compound & symmetry & functional & r2SCAN gap without the coupling [eV] \\
\hline
ZrCa$_{6}$O$_{8}$ & No. 225 & DFT-r2SCAN & 4.63 \\